| Formula | Case | Method | Remark | Change in apparent activation energy relative to the clean surface, both measured from the gas phase [eV] |
|---|---|---|---|---|
| N₂O* → NO* + N* on Rh(111) with 1.3 hfac ligands per nm² preadsorbed | 1.57 nm² cell, hfac: hexafluoroacetylacetonate | RPBE//rev-vdW-DF2 | the clean surface's cell may differ in width | 0.19 |
| the reaction SiHCl3* → SiHCl2* + Cl* on Co/Si-terminated CoSi(100) precovered with 13.7 Si per nm² | 1.17 nm² cell | RPBE//rev-vdW-DF2 | the saddle is mainly another motion than the bond's breaking; it binds differently on the clean surface | 1.07 |